triclinic MgMn₂P₂O₈F₂ (space group #2), neutral O vacancy (VO) (site 4 of 4), 30-atom cell
functional: r²SCAN
largest displacement magnitude among host-lattice atoms: 0.247 Å

tetragonal CoPd₉Cu₂ (space group #123), neutral H interstitial (Hᵢ), 48-atom cell
functional: r²SCAN
remark: not the ground state
largest displacement magnitude among host-lattice atoms: 0.029 Å

hexagonal Mg₂RhGa (space group #194), neutral native Rh interstitial (Rhᵢ), 32-atom cell
functional: r²SCAN
largest displacement magnitude among host-lattice atoms: 0.355 Å

CsGeO6I (space group P312), neutral Li interstitial, 27-atom cell
functional: HSE
largest displacement magnitude among host-lattice atoms: 0.154 Å

tetragonal MgLa₂InN (space group #123), neutral native In interstitial (Inᵢ), 30-atom cell
functional: r²SCAN
largest displacement magnitude among host-lattice atoms: 1.243 Å

trigonal Cd₂Zn₆S₅Se₃ (space group #156), neutral native Zn interstitial (Znᵢ), 48-atom cell
functional: r²SCAN
remark: doubtful: the cells may differ in a second way, such as a distortion that only some of them made, so their differences needn't come from the stated change
largest displacement magnitude among host-lattice atoms: 1.360 Å

orthorhombic MgSn₃Zn₂O₆ (space group #25), neutral native Sn interstitial (Snᵢ), 24-atom cell
functional: HSE06+D3
largest displacement magnitude among host-lattice atoms: 3.051 Å

tetragonal LaPt₂ZnSi (space group #129), neutral C interstitial (Cᵢ), 30-atom cell
functional: r²SCAN
largest displacement magnitude among host-lattice atoms: 0.803 Å

tetragonal Hf₂Pd₂Cu₂InGa (space group #115), neutral N interstitial (Nᵢ), 32-atom cell
functional: r²SCAN
largest displacement magnitude among host-lattice atoms: 0.489 Å

tetragonal Sr₂MgIr₄Ge₃ (space group #115), neutral H interstitial (Hᵢ), 30-atom cell
functional: r²SCAN
largest displacement magnitude among host-lattice atoms: 0.323 Å

orthorhombic magnesium oxide (MgO) (space group #72), neutral H interstitial (Hᵢ), 48-atom cell
functional: r²SCAN
largest displacement magnitude among host-lattice atoms: 0.230 Å

trigonal TaNbMo₂C₂ (space group #156), neutral B interstitial (Bᵢ), 24-atom cell
functional: r²SCAN
largest displacement magnitude among host-lattice atoms: 0.106 Å

tetragonal RuPt₄ (space group #87), neutral H interstitial (Hᵢ), 30-atom cell
functional: r²SCAN
largest displacement magnitude among host-lattice atoms: 0.047 Å

orthorhombic Mo₃VTe₈ (space group #25), neutral native vanadium interstitial, 24-atom cell
functional: r2SCAN+rVV10
remark: doubtful: the result may have an error that comes from the set-up or the analysis
largest displacement magnitude among host-lattice atoms: 1.904 Å

tetragonal Ta₂VW₃ (space group #123), neutral O interstitial (Oᵢ), 24-atom cell
functional: r²SCAN
largest displacement magnitude among host-lattice atoms: 0.281 Å

tetragonal Sr₂Ir₃CuGa₄ (space group #115), neutral B interstitial (Bᵢ), 30-atom cell
functional: r²SCAN
largest displacement magnitude among host-lattice atoms: 0.515 Å